DFT results

compound  space group  method  magnetic moment [μB/atom]  measured
VNpKBr₆  P3̄1c  r²SCAN+U+rVV10  0.0  -
CoScAs  P2₁/m  r²SCAN  0.3  -
Mn₂Ge  P6̄2m  r²SCAN  2.1  -
Ti3Fe2Co  P4/mmm  r²SCAN  0.2  -
MoCoRu2  P4/mmm  r²SCAN  0.0  -
CuZn2Ta2O8  C2/c  r²SCAN+U  0.1  -
K2Ru(OH)6  P-1  r²SCAN  0.0  -
PaCaBr₆  C2/m  r²SCAN+rVV10  0.1  -
GaAuV₆  Pm3̄  r²SCAN  0.0  -
Pt₂GdCa  P4/mmm  r²SCAN  0.0  -
CoCaN  P4₂/mmc  r²SCAN  0.0  -
PuAgF₆  R3̄  r²SCAN+U  0.4  -
GdCuPb  P63mc  r²SCAN  0.0  -
CePb₂KSe₄  P2/m  r²SCAN+rVV10  0.0  -
Ag3NpI2Br6  C2/m  r²SCAN+rVV10  0.0  -
Pd₂CuAgF₈  C2/m  r²SCAN+U  0.0  -
BaMo₂O₁₆P₄  P2₁/c  r²SCAN+U  0.0  -
MnAgRbCl₄  P2₁/m  r²SCAN+U+rVV10  0.0  -
Ru2CrGa  P4/mmm  r²SCAN  0.0  -
GaSc₄GeO  Cmcm  r²SCAN  0.1  -
MgPuF6  C2/m  r²SCAN+U  0.5  -
Ca3MnSc3Se8  R-3m  r²SCAN  0.0  -
YbPt2  Fd-3m  r²SCAN  0.0  -
Na2EuSiO4  I-42m  r²SCAN  0.9  -
RaCoPoO6  C2  r²SCAN+U  0.0  -
PaKRbBr₆  P3̄1c  r²SCAN+rVV10  0.1  -
MnPbCl₆  R3̄m  r²SCAN+U+rVV10  0.0  -
GaVMn₂  P4/mmm  r²SCAN  1.0  GaVMn2 (L2_1, Fm-3m): saturation moment per atom 0.415 μB
CaCoAs  P4/nmm  r²SCAN  0.0  -
NbVGaC  P-6m2  r²SCAN  0.0  -
In₄CuRhEu₂  Amm2  r²SCAN  1.8  -
HfNi4As2  P42/mnm  r²SCAN  0.0  -